Calculated properties

Compound & Symmetry & Case & Method & Remark & Result \\
\hline
2H-YCuO$_2$ & No. 194 & O monovacancy & r²SCAN with HSE06 band edges & further charges may be stable & unpaired-spin count for q = +2 0.00; unpaired-spin count for q = +1 1; unpaired-spin count for q = 0 0.00 \\
SnCuLa₃Se₇ & P6₃ & point defect Co_Sn & r²SCAN+rVV10 with HSE06 band edges & - & unpaired-spin count for q = +1 0.00; unpaired-spin count for q = -1 4; unpaired-spin count for q = -2 3 \\
In3GaO6 & R-3 & N on O's site, site 18f at 0.02 0.2 0.4 & r²SCAN with HSE06 band edges & further charges may be stable & unpaired-spin count for q = +3 0.00; unpaired-spin count for q = 0 1; unpaired-spin count for q = -1 0.00 \\
Cu$_2$HgSiS$_4$ & No. 31 & Ni replacing Cu & r²SCAN with HSE06 band edges & - & unpaired-spin count for q = +1 2; unpaired-spin count for q = 0 1; unpaired-spin count for q = -1 0.00 \\
Sc$_2$TeS$_2$ & No. 71 & Zr replacing Sc & r²SCAN+rVV10 with HSE06 band edges & further charges may be stable & unpaired-spin count for q = +1 0.00; unpaired-spin count for q = 0 1 \\
fergusonite lanthanum niobate & - & La antisite on the Nb site & r²SCAN with HSE06 band edges & further charges may be stable & unpaired-spin count for q = +2 0.00; unpaired-spin count for q = -1 1; unpaired-spin count for q = -2 0.00 \\
cadmium pyroborate & No. 2 & N replacing O, atomic position 2i: 0.48, 0.15, 0.7 & r²SCAN with HSE06 band edges & - & unpaired-spin count for q = +1 0.00; unpaired-spin count for q = 0 1; unpaired-spin count for q = -1 0.00 \\
YSbSe$_3$ & No. 11 & Mn replacing Sb & r²SCAN+rVV10 with HSE06 band edges & further charges may be stable & unpaired-spin count for q = -1 5 \\